[PET-OMat-S+D3(BJ) (machine-learned potential)] InS (P63/mmc), on the lattice of InSe: elastic stiffness constant C44 = 6.67 GPa